| Formula | Space group | Functional | Calculated band gap E<sub>g</sub> [eV] | expt. |
|---|---|---|---|---|
| TaPd2 | Cmcm | r²SCAN | 0.00 | - |
| CaGe2 | P-3m1 | r²SCAN | 0.00 | - |
| Ac7ZnGa3ThN12 | P-1 | HSE06 | 2.78 | - |
| VO<sub>2</sub> | P2<sub>1</sub>/c, No. 14 | HSE06 | 2.03 | band gap = 0.6 eV |